Calculations on the gas-phase dissociative ionization e⁻ + TeF2 → TeF + F⁺ + 2 e⁻ with PBE0-D3(BJ)//ωB97X-D3(BJ) (remark: not checked against measurements) yield a thermochemical threshold energy at 0 K of 20.97 eV. Calculations on the gas-phase dissociative electron attachment e⁻ + SiHF3 → SiF3 + H⁻ with r2SCAN-D4//ωB97X-D3(BJ) (remark: not checked against measurements) yield a thermochemical threshold energy at 0 K of 3.36 eV. Calculations on the formation of the MoOCl⁺/NH₂⁻ ion pair in electron collisions with free MoOCl(NH₂) molecules with r2SCAN-D4//ωB97X-D3(BJ) (remark: not checked against measurements; a ground state's spin is unsure) yield a thermochemical threshold energy at 0 K of 11.46 eV. With PBE0-D3(BJ)//ωB97X-D3(BJ), we obtain for the gas-phase dissociative electron attachment e⁻ + SiCl2(SMe) → SiCl2 + SMe⁻ (remark: not checked against measurements) a thermochemical threshold energy at 0 K of 0.38 eV. Calculations on SiH⁻ formation from Si₂H₃ by gas-phase DEA with loss of neutral SiH₂ (parent molecule: disilenyl radical) with r2SCAN-D4//ωB97X-D3(BJ) (remark: not checked against measurements) yield a thermochemical threshold energy at 0 K of 1.33 eV. With CCSD(T)//ωB97X-D3(BJ), we obtain for the gas-phase dissociative ionization e⁻ + EtSH → CH2SH⁺ + CH3 + 2 e⁻ (parent molecule: ethanethiol) (remark: not checked against measurements) a thermochemical threshold energy at 0 K of 11.04 eV. With B2GP-PLYP-D3(BJ)//ωB97X-D3(BJ), we obtain for the gas-phase dissociative electron attachment e⁻ + Ir(hfac)(C2H4)2 → Ir(hfac)(C2H4)⁻ + C2H4 (hfac: hexafluoroacetylacetonato) (remark: not checked against measurements) a thermochemical threshold energy at 0 K of 0.46 eV. Calculations on the dissociative (e,2e) ionization of gas-phase YBr₂(NH₂) to NH₂⁺ and neutral YBr₂ with r2SCAN-D4//ωB97X-D3(BJ) (remark: not checked against measurements) yield a thermochemical threshold energy at 0 K of 15.30 eV. Calculations on the gas-phase dissociative ionization e⁻ + Si(nPr) → Si⁺ + nPr + 2 e⁻ with r2SCAN-D4//ωB97X-D3(BJ) (remark: not checked against measurements) yield a thermochemical threshold energy at 0 K of 10.95 eV. Calculations on the gas-phase dissociative electron attachment e⁻ + SbPhCl2 → SbPhCl⁻ + Cl with PBE0-D3(BJ)//ωB97X-D3(BJ) (remark: not checked against measurements) yield a thermochemical threshold energy at 0 K of 1.71 eV. Calculations on the dissociative (e,2e) ionization of gas-phase SiH₃(OH) to OH⁺ and neutral SiH₃ with CCSD(T)//ωB97X-D3(BJ) (remark: not checked against measurements) yield a thermochemical threshold energy at 0 K of 18.17 eV. With r2SCAN-D4//ωB97X-D3(BJ), we obtain for the gas-phase dissociative ionization e⁻ + Mg(NMe2)(OH) → Mg(OH)⁺ + NMe2 + 2 e⁻ (remark: not checked against measurements) a thermochemical threshold energy at 0 K of 10.02 eV. Calculations on the gas-phase ion-pair formation e⁻ + 1-C4F8 → CF2CFCF2⁺ + CF3⁻ + e⁻ (parent molecule: octafluoro-1-butene) with B2GP-PLYP-D3(BJ)//ωB97X-D3(BJ) (remark: not checked against measurements) yield a thermochemical threshold energy at 0 K of 9.72 eV. With PBE0-D3(BJ)//ωB97X-D3(BJ), we obtain for the gas-phase dissociative electron attachment e⁻ + InMe2(hfac) → InMe2 + hfac⁻ (hfac: hexafluoroacetylacetonato) (remark: not checked against measurements) a thermochemical threshold energy at 0 K of 0.35 eV. Calculations on the gas-phase dissociative ionization e⁻ + ZrCl3(NHMe) → ZrCl3⁺ + NHMe + 2 e⁻ with PBE0-D3(BJ)//ωB97X-D3(BJ) (remark: not checked against measurements) yield a thermochemical threshold energy at 0 K of 11.75 eV. Calculations on NCO⁻ formation from TeH(NCO) by gas-phase DEA with loss of neutral TeH with B2GP-PLYP-D3(BJ)//ωB97X-D3(BJ) (remark: not checked against measurements) yield a thermochemical threshold energy at 0 K of -1.10 eV. With PBE0-D3(BJ)//ωB97X-D3(BJ), we obtain for gas-phase negative ion formation via e⁻ + MoSCl₂ → MoCl₂⁻ + S (remark: not checked against measurements) a thermochemical threshold energy at 0 K of 2.14 eV. With r2SCAN-D4//ωB97X-D3(BJ), we obtain for the dipolar dissociation (DD) channel e⁻ + TaClBr₄ → Br⁻ + [TaClBr₃]⁺ + e⁻ (gas phase) (remark: not checked against measurements) a thermochemical threshold energy at 0 K of 6.53 eV. Calculations on free-electron attachment to gas-phase Si(NSi₂H₆) producing the atomic silicon anion and neutral NSi₂H₆ with r2SCAN-D4//ωB97X-D3(BJ) (remark: not checked against measurements) yield a thermochemical threshold energy at 0 K of 2.81 eV. With B2GP-PLYP-D3(BJ)//ωB97X-D3(BJ), we obtain for the dissociative (e,2e) ionization of gas-phase Mo(CO)₂(PH₃) to PH₃⁺ and neutral Mo(CO)₂ (remark: not checked against measurements; a ground state's spin is unsure) a thermochemical threshold energy at 0 K of 11.87 eV. Calculations on the EI fragmentation SrI + e⁻ → I⁺ + Sr + 2e⁻ in the gas phase with PBE0-D3(BJ)//ωB97X-D3(BJ) (remark: not checked against measurements; the neutral has a lower form) yield a thermochemical threshold energy at 0 K of 13.39 eV. With CCSD(T)//ωB97X-D3(BJ), we obtain for the gas-phase dissociative ionization e⁻ + GaH2(SMe) → GaH(SMe) + H⁺ + 2 e⁻ (remark: not checked against measurements) a thermochemical threshold energy at 0 K of 17.00 eV. Calculations on the gas-phase dissociative ionization e⁻ + Ti(C5Me5) → Ti⁺ + C5Me5 + 2 e⁻ with ωB97M-V//ωB97X-D3(BJ) (remark: not checked against measurements; a ground state's spin is unsure) yield a thermochemical threshold energy at 0 K of 9.74 eV. Calculations on dissociative electron attachment to gas-phase IBr producing I⁻ and Br with r2SCAN-D4//ωB97X-D3(BJ) (remark: not checked against measurements) yield a thermochemical threshold energy at 0 K of -1.22 eV. Calculations on gas-phase negative ion formation via e⁻ + TaFCl₃ → TaFCl₂⁻ + Cl with PBE0-D3(BJ)//ωB97X-D3(BJ) (remark: not checked against measurements) yield a thermochemical threshold energy at 0 K of 3.20 eV. With CCSD(T)//ωB97X-D3(BJ), we obtain for the dipolar dissociation (DD) channel e⁻ + C₂F₅Cl → Cl⁻ + [C₂F₅]⁺ + e⁻ (gas phase) (parent molecule: chloropentafluoroethane) (remark: not checked against measurements) a thermochemical threshold energy at 0 K of 9.36 eV. With B2GP-PLYP-D3(BJ)//ωB97X-D3(BJ), we obtain for the gas-phase dissociative ionization e⁻ + ZnMeI → ZnI⁺ + CH3 + 2 e⁻ (remark: not checked against measurements) a thermochemical threshold energy at 0 K of 11.26 eV. Calculations on the gas-phase dissociative ionization e⁻ + Hf(CH2tBu)Cl3 → HfCl3⁺ + CH2tBu + 2 e⁻ with ωB97M-V//ωB97X-D3(BJ) (remark: not checked against measurements) yield a thermochemical threshold energy at 0 K of 11.09 eV. With B2GP-PLYP-D3(BJ)//ωB97X-D3(BJ), we obtain for the gas-phase dissociative electron attachment e⁻ + BH(OMe)2 → BH(OMe)⁻ + OCH3 (remark: not checked against measurements) a thermochemical threshold energy at 0 K of 5.80 eV. With ωB97M-V//ωB97X-D3(BJ), we obtain for the gas-phase dissociative ionization e⁻ + PdOF → PdO + F⁺ + 2 e⁻ (remark: not checked against measurements) a thermochemical threshold energy at 0 K of 21.04 eV. With B2GP-PLYP-D3(BJ)//ωB97X-D3(BJ), we obtain for the dissociative (e,2e) ionization of gas-phase CoCl(CO) to CO⁺ and neutral CoCl (remark: not checked against measurements; spin-contaminated; an electronic state is unsure) a thermochemical threshold energy at 0 K of 16.69 eV. Calculations on the gas-phase ion-pair formation e⁻ + CuF(NH2) → CuF⁺ + NH2⁻ + e⁻ with r2SCAN-D4//ωB97X-D3(BJ) (remark: not checked against measurements) yield a thermochemical threshold energy at 0 K of 12.84 eV.